Within DFT (PBE), a Na3Ag2Cl5(100) slab in C2/m, monoclinic (22.9-Å-thick slab) is found to have a valence band maximum below the vacuum level of 6.66 eV.
Within DFT (PBE), HfTiC in R3m, rhombohedral (with +0.5% equibiaxial strain applied parallel to (0001)) is found to have an a-axis lattice constant of 3.215 Å and a unit-cell parameter c of 15.02 Å.
a ZrGa3(100) slab in I4/mmm, tetragonal (5.8-Å-thick slab) was studied in DFT (LDA) (remark: doubtful: it includes the strain energy of another functional's geometry), where its surface energy equals 1.79 J m⁻².
Within PBE+D3, CdZn5TeS2Se3 in Cm is found to have a theoretical electronic band gap of 0.83 eV.
S replacing N (site 2 of 2) in YSc2N3 in C2/m, monoclinic (substitution level 1/15) was studied in DFT (r2SCAN) (remark: doubtful: it includes the strain energy of another functional's geometry), where its substitution energy equals 0.59 eV.
Within hybrid DFT (HSE06), a neutral Se vacancy in a sheet of SnSe2 (36-atom cell) is found to have a theoretical largest gap near E_F of 1.163 eV, a theoretical E_gap (HOMO-LUMO) of 0.000 eV, a total spin moment m_s of the cell of 0.000 μ_B and a maximum local spin moment of 0.000 μ_B.
Hf5N5SO in Cm, monoclinic was studied in DFT (LDA) (remark: doubtful: it includes the strain energy of another functional's geometry), where its formation energy from the elements equals -2.17 eV atom⁻¹.
Within DFT (PBEsol), InAlNSb in P3m1, trigonal is found to have a bulk elastic modulus of 69 GPa.